crystal, symmetry, method, result
Ba2GaBiSb, Pmmn, r²SCAN+rVV10, first-neighbor distance r(Ga–Sb) 2.63 Å; first-neighbor distance r(Ga–Bi) 2.82 Å; first-neighbor distance r(Ba–Sb) 3.55 Å
yttrium zirconium gallium nitride (Y2ZrGaN), No. 123, r2SCAN, first-neighbor distance r(Zr–N) 2.21 Å; first-neighbor distance r(Y–N) 2.38 Å; first-neighbor distance r(Y–Ga) 3.25 Å
Y2Pd2Cu, Immm, r2SCAN, first-neighbor distance r(Pd–Cu) 2.61 Å; first-neighbor distance r(Y–Pd) 2.87 Å
CaCu3Cr2Sb2O12, Pn-3, r²SCAN+U, first-neighbor distance r(Cu–O) 1.96 Å; first-neighbor distance r(Sb–O) 1.98 Å; first-neighbor distance r(Cr–O) 1.99 Å; first-neighbor distance r(Ca–O) 2.62 Å
intermetallic Ca8MgCu2, No. 12, r2SCAN, first-neighbor distance r(Ca–Cu) 3.07 Å; first-neighbor distance r(Ca–Mg) 3.41 Å
intermetallic Sc4Fe3In16, No. 123, r2SCAN, first-neighbor distance r(Fe–In) 2.52 Å; smallest indium–indium separation d_min 2.93 Å; first-neighbor distance r(Sc–In) 3.19 Å
neptunium tin fluoride (NpSn2F8), No. 12, r²SCAN+rVV10, first-neighbor distance r(Sn–F) 2.13 Å; first-neighbor distance r(Np–F) 2.15 Å
Co2ZnAl, P4/mmm, r2SCAN, first-neighbor distance r(Co–Al) 2.45 Å; first-neighbor distance r(Co–Zn) 2.48 Å
intermetallic La6RuZn5, No. 71, r2SCAN, first-neighbor distance r(La–Ru) 3.04 Å; first-neighbor distance r(La–Zn) 3.14 Å
KFePuS3, P21/m, r²SCAN+rVV10, first-neighbor distance r(Fe–S) 2.28 Å; first-neighbor distance r(Pu–S) 2.74 Å; first-neighbor distance r(K–S) 3.18 Å
calcium copper gold phosphide (CaCuAuP), No. 129, r2SCAN, first-neighbor distance r(Cu–P) 2.37 Å; smallest gold–gold separation d_min 2.72 Å; first-neighbor distance r(Ca–P) 2.94 Å
CaPdScO4, C2/c, r2SCAN, first-neighbor distance r(Pd–O) 2.03 Å; first-neighbor distance r(Sc–O) 2.12 Å; first-neighbor distance r(Ca–O) 2.27 Å